Calculated properties

r2SCAN predicts that Ni3TeO6 (nickel orthotellurate) (No. 7) has a net magnetic moment of 0.20 μB/atom.
r2SCAN+U gives Co5La6TeO18 (No. 14) (remark: the magnetic order is undecided) a net magnetic moment of 0.30 μB/atom.
r2SCAN+U gives RbFeO2 (rubidium ferrite) (No. 33) a net magnetic moment of 0.00 μB/atom.
r2SCAN+rVV10 predicts that V4LiO4F (No. 11) has a net magnetic moment of 0.00 μB/atom.
r2SCAN predicts that Sn3Sr5 (No. 140) has a net magnetic moment of 0.00 μB/atom.
r2SCAN+rVV10 predicts that CsBO2 (cesium metaborate) (No. 36) has a net magnetic moment of 0.00 μB/atom.
r2SCAN+rVV10 predicts that Tl2LiBr3 (No. 63) has a net magnetic moment of 0.00 μB/atom.
r2SCAN predicts that RuNiLaP2 (No. 119) has a net magnetic moment of 0.11 μB/atom.
r2SCAN+rVV10 predicts that GaCa3P3 (No. 62) has a net magnetic moment of 0.00 μB/atom.
PBE predicts that V2O3 (vanadium sesquioxide) (No. 141) has a net magnetic moment of 0.80 μB/atom.
r2SCAN predicts that NbBaO3 (No. 194) has a net magnetic moment of 0.00 μB/atom.
r2SCAN predicts that Pt2Co2V (No. 83) has a net magnetic moment of 0.65 μB/atom.